{"formula": "Pt8Cu3AgGa4 intermetallic", "sg": "Immm", "xc": "r2SCAN meta-GGA", "longest center-to-vertex distance in the Cu coordination polyhedron [Å]": 2.961}
{"formula": "Ba2SnWS6", "sg": "Pmn21", "xc": "r2SCAN meta-GGA", "V/N [Å3/atom]": 26.0}